compound & system & functional & remark & result \\
\hline
MoOCl$_{4}$ on Ir(111) bearing a (2×2) quarter layer of O at fcc sites & molecular adsorption, coverage 0.98 nm⁻² & r2SCAN+rVV10 & at best metastable, as a reacted form is lower in r2SCAN+rVV10 & shortest bond from adsorbate Cl to surface Ir 2.41 Å; shortest bond from adsorbate O to surface Ir 2.13 Å; shortest bond from adsorbate Mo to surface O 2.05 Å; largest change in Mo-Cl bond length on adsorption 0.350 Å; largest change in Mo-O bond length on adsorption 0.097 Å \\
AlCl3F on the Al/Ir-terminated (110) surface of IrAl & - & rev-vdW-DF2 & some starts fell apart, so it may be short-lived & shortest bond from adsorbate Cl to surface Ir 2.60 Å; shortest bond from adsorbate F to surface Al 1.95 Å; longest Al-Cl bond length within the adsorbate 2.18 Å; Al-F bond length within the adsorbate 1.74 Å \\
Cl* on clean IrO$_{2}$(110) & adsorbate density 0.83 nm^-2 & r2SCAN+rVV10 & the thin slab distorts & shortest bond from adsorbate Cl to surface Ir 2.26 Å \\